We ran rev-vdW-DF2 on MoOCl4 adsorbed on the clean Cu(111) surface (adsorbed without dissociation, 1.14/nm²) (remark: at best metastable, as a reacted form is lower in r2SCAN+rVV10) and found that its shortest Cl(adsorbate)-Cu(surface) bond length is 2.38 angstrom.